DFT results

When orthorhombic ReY2C2 in Pnma, No. 62 is calculated with r²SCAN, the DOS at E_F with SOC is 0.39 per eV per atom.